Computed values

## SnSiGe2 [R3m]
LAK results
mean density of states in a window of roughly ±0.4 eV centred on EF: 0.035 states/eV per atom

## triclinic ordered Li0.5Na0.5PbBr2.5Cl0.5 [P1]
r2SCAN meta-GGA results
E_f: -1.48 eV per atom

## Sr2RhPt3Si4 [P-4m2], neutral Pt vacancy (4-fold site), 30-atom cell, from the pure elements
AM05 results
remark: doubtful: it includes the strain energy of another functional's geometry
formation energy E_f: 2.90 eV

## (010)-oriented anticotunnite dilithium sulfide surface, slab thickness = 5.6 Å
HISS results
ionization potential: 6.19 eV

## tetragonal intermetallic MgCu2Zn4 [I4/mmm], In(Mg) center, 1/4 substitution
r2SCAN+rVV10 results
substitution energy: 0.76 eV

## tetragonal zirconium cobalt nickel germanide Zr2CoNiGe2 [P-4m2]
BLYP results
total magnetic moment per atom: 0.09 μ_B/atom

## monoclinic cadmium zinc mercury oxide Cd3Zn2HgO6 [C2/m]
DFT-LDA results
remark: doubtful: it includes the strain energy of another functional's geometry
E_f: -1.16 eV per atom

## bixbyite diindium trioxide [Ia-3], Pb(In) center (site 1 of 2), 1/16 substitution
DFT-LDA results
remark: doubtful
theoretical largest energy gap near the Fermi level: 0.758 eV
expt.: undoped In2O3 (Ia-3): optical gap 3.7 eV